{"compound": "AlW2", "space_group": "Fmmm", "method": "EAM (force field)", "remark": "doubtful: it relaxed to a cell whose proportions differ from the given one's by over 8%", "volume [Å³/atom]": 17}